Computed values

## Na2RbPS4 (space group I-42m)
DFT-LDA results
V/N: 24 Å³ per atom

## Pb2Cd2S3Se (space group R-3m), +2.4% [1-100]/[0001] shear strain
PET-MAD-S 1.6 (machine-learned potential) results
energy relative to the unstrained structure: 1.491 meV per atom
shear stress: 0.817 GPa